Computed values

According to HSE06+SOC, p-type conduction in La4N2Se2S [C2/m] has a thermoelectric power (TEP) at 600 K with doping of 1e+18 per cubic centimetre of 567 μV/K, a thermoelectric power (TEP) at 600 K with doping of 1e+19 per cubic centimetre of 371 μV/K, a thermoelectric power (TEP) at 600 K with doping of 1e+20 per cubic centimetre of 188 μV/K and a thermoelectric power (TEP) at 600 K with doping of 1e+21 per cubic centimetre of 74 μV/K.
At the r²SCAN+SOC level, electron transport in BaLu2O4 [Pnma] shows a thermoelectric power (TEP) at 600 K with doping of 1e+18 per cubic centimetre of -536 μV/K, a thermoelectric power (TEP) at 600 K with doping of 1e+19 per cubic centimetre of -339 μV/K, a thermoelectric power (TEP) at 600 K with doping of 1e+20 per cubic centimetre of -157 μV/K and a thermoelectric power (TEP) at 600 K with doping of 1e+21 per cubic centimetre of -41 μV/K.